Task: estimate the rMS-RPBEl result for K4SiCN4 (C2/m) (remark: doubtful: the cell and its end members may not have kept one structure).
Answer: energy of mixing from K2CN2 and K2SiN2 in the C2/m structure 20.49 meV/atom